Crystal, System, Theory, Remark, Result
bare TiN(100), "Cl atom (bonded to Ti of the surface) of reacted SiHCl3 (split into Cl2HSi (on Ti) and Cl (on Ti)), coverage 0.86 per nm²", r2SCAN+rVV10, other products may be lower, bond length Cl-Ti (to the surface) 2.35 Å; height above the adsorbate-free surface's top heavy atom 2.4 Å
clean rutile-TiO2(110) slab, "Cl atom (bonded to Ti of the surface) of the adsorbed product of the step MoO2Cl2 → MoO2Cl* + Cl*, adsorption density 0.87 nm⁻²", r2SCAN+rVV10, the product may have lower forms, bond length Cl-Ti (to the surface) 2.21 Å; height above the adsorbate-free surface's top heavy atom 1.3 Å
bare (110)-oriented molybdenum surface, "Cl atom (in Cl2Ti; bonded to Ti, and to Mo of the surface) of the adsorbed product of the step TiCl3* → TiCl2* + Cl* (earlier: TiCl4 dissociates at its bond to Cl), adsorption density 0.89 nm⁻²", r2SCAN+rVV10, the product may have lower forms, bond length Cl-Ti 2.32 Å; bond length Cl-Mo (to the surface) 2.60 Å; height above the adsorbate-free surface's top heavy atom 2.7 Å